First-principles data

Within r2SCAN meta-GGA, PdBr2 (palladium bromide) [Pnnm] is found to have a rigidity modulus of 6 GPa and an elastic modulus (E) of 15 GPa.
GeSiTe3 [R3m] was studied in r2SCAN+rVV10, where its rigidity modulus equals 13 GPa and its elastic modulus (E) equals 35 GPa.